First-principles data

Calculations on the (010) face of SnPb3S4 (space group P21/m, No. 11) (10.3 Å slab) with r2SCAN+rVV10 yield a surface formation energy of 0.52 J/m2. Calculations on the (100) face of ordered Ga0.6Al0.4As (space group I-4m2, No. 119) (4.0 Å slab) with PET-MAD-S 1.6 (machine-learned potential) yield a surface formation energy of 0.61 J/m2. Calculations on the (010) face of Pt6Rh2Ru (space group C2/m, No. 12) (3.9 Å slab) with MACE-MPA-0 (machine-learned potential) yield a surface formation energy of 2.10 J/m2. With PBEsol, we obtain for the (010) surface of Hf2ZrRhAu2Al3 (space group Amm2) (5.8 Å film) a surface formation energy of 2.15 J/m2.